Calculated properties

At the LAK level, Ag substituting for Li (13-fold site) in Li2Si (R-3m) (6.25% Ag) shows a D(E) averaged from about 0.4 eV below to about 0.4 eV above E_F of 0.183 states/eV per atom.